Within RPBE//rev-vdW-DF2, the reaction Cu(Cp)* + H* → Cu* + CpH* on Al/Cu-terminated η2-CuAl(001) (axes b < c < a) (remark: this method puts whole depositions too far uphill) is found to have a reaction energy (each species adsorbed separately) of 0.08 eV.
BH₃* + Cl* → BH₂* + HCl* on Mo(321) predosed to 7.2 Cl per nm² (simulation cell of 1.11 nm² in the surface plane) was studied in r2SCAN+rVV10//rev-vdW-DF2 (remark: not checked against measurements; the layer rearranges into a higher form than its reference, and a lower one may exist), where its reaction energy (each species adsorbed separately) equals 1.69 eV.
Within optB88-vdW//rev-vdW-DF2, AlH(CH₃)₂* → AlH(CH₃)* + CH₃* on F-precovered (9.8 nm⁻²) Al/Ir-terminated IrAl(110) (simulation cell of 1.02 nm² in the surface plane) (remark: this method puts whole depositions too far uphill; the surface itself rearranges; the layer rearranges into a higher form than its reference, and a lower one may exist; an adsorbed state may be short-lived; it may split as it lands; the layer has a lower arrangement that the search missed; the search may have missed a lower arrangement of the layer; may include a further rebuilding of the surface) is found to have a reaction energy (each species adsorbed separately) of -0.47 eV.
Within rev-vdW-DF2, the reaction SiCl* → Cl* + Si* on Ni-terminated δ-Ni2Si(100) (axes b < a < c) precovered with 15.3 Si per nm² (1.05 nm² cell) (remark: not checked against measurements; the surface itself rearranges) is found to have a reaction energy (each species adsorbed separately) of -0.03 eV.
Within RPBE//rev-vdW-DF2, the elementary step CH₃C(CH₂)N* → CH₃CN* + CH₂* over the Si termination of CoSi₂(111) covered by an additional 16.1 Si atoms per nm² (simulation cell of 1.12 nm² in the surface plane) (remark: not checked against measurements) is found to have a reaction energy (each species adsorbed separately) of 1.38 eV.
Within rev-vdW-DF2, the reaction TaCpN* + H* → TaN* + CpH* on N-terminated ε-TaN(10-11) (remark: this method puts whole depositions too far uphill) is found to have a reaction energy (each species adsorbed separately) of 1.36 eV.
The reaction Ta-N-H* + Ti(NMe2)4 → Ta-N-Ti(NMe2)3* + HNMe2 (next cycle's ligand exchange; following N-H* + TaCl5 → N-TaCl4* + HCl and then N-TaCl4* + NH3 → N-TaCl3(NH2)* + HCl and then N-TaCl3(NH2)* + NH3 → N-TaCl2(NH2)2* + HCl and then N-TaCl2(NH2)2* + NH3 → N-TaCl(NH2)3* + HCl and then N-TaCl(NH2)3* + NH3 → N-Ta(NH2)4* + HCl; the grafted Ta is bonded to one NH of the surface) on β-phase Si₃N₄(0001) at coverages of 6.0 NH₂ nm⁻² and 6.0 NH nm⁻² (periodic cell with a 1.50 nm² cross section) was studied in HSE06-D3(BJ)//r2SCAN+rVV10 with a ωB97M-V cluster correction (remark: not checked against measurements; other bonds change too), where its reaction energy (from the separated reactants to the separated products) equals -0.45 eV, its reaction energy (from the separated reactants to the adsorbed products, before desorption) equals -1.23 eV and its desorption energy of the gaseous product equals 0.78 eV.
The reaction O-H* + O-Mn(iPr-amd)* → (O)2Mn* + HiPr-amd (later ligand exchange; following O-H* + Mn(iPr-amd)2 → O-Mn(iPr-amd)* + HiPr-amd; the grafted Mn is bonded to one O and one OH of the surface; iPr-amd = N,N'-diisopropylacetamidinato) on a-SiO₂ with 4.1 OH/nm² (1.45 nm² slab cell) was studied in RPBE//r2SCAN+rVV10 (remark: not checked against measurements; one patch of a glass that a learned potential made), where its reaction energy (to the separated products, at the best site found) equals -0.19 eV.
Within ωB97M-V//r2SCAN+rVV10, the reaction GaCl(g) + NH2* → NH(GaHCl)* (insertion in a surface bond) at a surface Al atom on (0001) surface of AlN, hydrogen-terminated away from the reaction site (θ(H) = 3/4, H adsorbed on a neighbouring Al atom, in-plane cell area 1.00 nm²) (remark: not checked against measurements; other bonds change too; the surface rearranged as it relaxed) is found to have a reaction energy (from the separated reactants to the product) of -1.65 eV.
Within r2SCAN+rVV10//rev-vdW-DF2, the surface step Al(CH₃)₂Br* → Al(CH₃)Br* + CH₃* on Al-terminated ZrAl₃(110) with the D0₂₃ structure (remark: this method puts whole depositions too far uphill) is found to have a reaction energy (each species adsorbed separately) of 0.03 eV.
Within r2SCAN+rVV10//rev-vdW-DF2, the reaction HCOOH* → HCOO* + H* on Rh(111) precovered with 1.3 (Cp) per nm² (1.57 nm² cell) (remark: not checked against measurements; the slab's lower magnetic state isn't used) is found to have a reaction energy (each species adsorbed separately) of -0.97 eV.
The reaction Ge-Se + CH3OH → Ge-OCH3 + H-Se of one molecule with one Ge-Se bond in GeSe (amorphous) (at one Ge–Se bond taken as typical, 2.42 Å long and at 93° to the leaving atom's other bond, attacked Ge coordinated to 3 Se and 1 Ge, leaving Se to 2 Ge) was studied in r2SCAN on r2SCAN+rVV10 geometries (remark: the same calculation in r2SCAN+rVV10 missed its lab check on reaction energies; a learned potential made the glass; other bonds change too), where its reaction energy (from the free gas and the empty glass, negative if favourable) equals 2.13 eV.
Within rev-vdW-DF2//r2SCAN+rVV10, the reaction Cl* + H* → HCl(g) (recombinative desorption) at the two atoms of one dimer (Ga-Cl and P-H) on otherwise clean GaP(001)-(2×4) with mixed dimers (periodic cell with a 2.36 nm² cross section) (remark: not checked against measurements) is found to have a reaction energy (to the separated products) of 1.52 eV.
The reaction Al-N + H2 → Al-H + H-N of one molecule with one Al-N bond in Al₃O₃N (amorphous) (for a single site chosen for its low-energy transition state, bond length 1.92 Å, the Al under attack bound to 1 O and 3 N and the departing N to 4 Al, Al–N–Al angles to the bond 101°, 106° and 133°) was studied in rev-vdW-DF2 on r2SCAN+rVV10 geometries (remark: the same calculation in r2SCAN+rVV10 missed its lab check on reaction energies; a learned potential made the glass; other bonds change too; the search is unsure in glasses with a metal), where its reaction energy (from the free gas and the empty glass, negative if favourable) equals 0.60 eV.
Within r2SCAN+rVV10//rev-vdW-DF2, the surface reaction SiH₂I₂* → SiH₂I* + I* over NiSi(111) (Ni/Si termination) at an acac coverage of 1.9 per nm² (1.54 nm² cell, acac: acetylacetonate) (remark: not checked against measurements) is found to have a reaction energy (each species adsorbed separately) of -1.57 eV.
Within rev-vdW-DF2 on r2SCAN+rVV10 geometries, the reaction Ga-O + HCl → Ga-Cl + H-O of one molecule with one Ga-O bond in InGaZnO₄ (amorphous) (minimum from a search over such bonds) (remark: the same calculation in r2SCAN+rVV10 missed its lab check on reaction energies; a learned potential made the glass; the search is unsure in glasses with a metal; includes a lasting rearrangement of the glass) is found to have a reaction energy (from the free gas and the empty glass, negative if favourable) of -1.19 eV.